Calculated properties

Formula & Theory & Remark & Result \\
\hline
NaCl-type terbium arsenide (100)/cubic barium oxide (100) interface & r2SCAN+rVV10 & this method failed a lab check: work of separation & work of separation W_sep 0.638 J m-2 \\
cubic aluminum phosphide (110)/orthorhombic Sr3P4 (010) interface & r2SCAN+rVV10 & - & work of separation W_sep 0.911 J m-2; minimum interfacial distance 2.42 Å; interfacial dipole 1.50 eV \\
cubic boron phosphide (111)B/hexagonal aluminum nitride (0001)A interface & r2SCAN+rVV10 & - & work of separation W_sep 4.79 J m-2; minimum interfacial distance 1.68 Å; interfacial dipole 1.35 eV \\
cubic zirconium nitride (100)/monoclinic lutetium niobate (010) interface & r2SCAN+rVV10 & this method failed a lab check: work of separation & work of separation W_sep 1.19 J m-2 \\
monoclinic magnesium metavanadate (001)/α-GaF3 (01-12) interface & r2SCAN+rVV10 & - & work of separation W_sep 0.721 J m-2; minimum interfacial distance 1.92 Å; interfacial dipole -1.83 eV \\
defect chalcopyrite zinc indium selenide (100)/B3 beryllium telluride (110) interface & r2SCAN+rVV10 & - & work of separation W_sep 0.425 J m-2; minimum interfacial distance 2.18 Å; interfacial dipole 0.0514 eV \\
orthorhombic molybdenum diphosphide (010)/inverse perovskite Ti3AlN (110) interface & r2SCAN+rVV10 & - & work of separation W_sep 4.21 J m-2; minimum interfacial distance 2.37 Å; V_CPD 1.54 eV \\
Fm-3m Al(100) on I222 Ag2BaSnSe4(010) & r2SCAN+rVV10 & this method failed a lab check: work of separation & work of separation W_sep 0.937 J m-2 \\
orthorhombic indium oxyfluoride (100)/tetragonal copper indium sulfide (110) interface & r2SCAN+rVV10 & - & work of separation W_sep 0.969 J m-2; minimum interfacial distance 2.10 Å; interfacial dipole 0.880 eV \\
cubic titanium nickel tin (100)/monoclinic gallium oxide (100) interface & r2SCAN+rVV10 & - & work of separation W_sep 0.885 J m-2; minimum interfacial distance 2.30 Å; interfacial dipole 0.0673 eV \\
I-42d ZnSnP2(110) on Fd-3m La2Hf2O7(110) & r2SCAN+rVV10 & - & work of separation W_sep 0.821 J m-2; minimum interfacial distance 2.03 Å; interfacial dipole 1.51 eV \\
tetragonal magnesium fluoride (100)/hexagonal molybdenum ditelluride (0001) interface & r2SCAN+rVV10 & - & work of separation W_sep 0.244 J m-2; minimum interfacial distance 3.30 Å; interfacial dipole 0.318 eV \\
hexagonal Ta4AlC3 (0001)/tetragonal Bi2OS2 (001) interface & r2SCAN+rVV10 & this method failed a lab check: work of separation & work of separation W_sep 3.01 J m-2 \\
FeB-type titanium monoboride (001)/fcc copper (111) interface & r2SCAN+rVV10 & - & work of separation W_sep 3.55 J m-2; minimum interfacial distance 2.09 Å; V_CPD -1.20 eV \\
Pt(111) on ZrO2(−111) (baddeleyite structure) & r2SCAN+rVV10 & this method failed a lab check: a work of adhesion's change between two substrates & work of separation W_sep 1.25 J m-2; work of adhesion (lesser of the work of separation and twice the metal surface energy) 1.25 J m-2; contact angle 114 ° \\
cubic platinum diphosphide (110)/orthorhombic AlInN2 (100) [wurtzite (11-20)] interface & r2SCAN+rVV10 & - & work of separation W_sep 1.97 J m-2; minimum interfacial distance 1.62 Å; interfacial dipole 0.920 eV \\